Calculated properties

## low-density amorphous InGaZnO4 (5.53 g/cm³), O atom (of a hydroxyl; neighbours Zn at 1.94 Å (which has 4 O), Zn at 2.12 Å (4 O), In at 2.32 Å (5 O); H at 0.995 Å; 0.99 Å from the defect) at interstitial H (charge -1; as a hydroxyl; nearest metals Zn at 2.3 Å, Zn at 2.4 Å, Ga at 3.0 Å, In at 3.0 Å and Zn at 3.0 Å)
HSE06 ΔSCF on r2SCAN geometries results
remark: a learned potential made the glass; metals trap two of the electrons, and in HSE06 such forms are almost never as stable as charge +1; includes a lasting rearrangement of the glass; without the cell's charged background, about 0.2 eV higher per unit of positive charge
O 1s binding energy relative to the average for oxygen in the defect-free film: 0.55 eV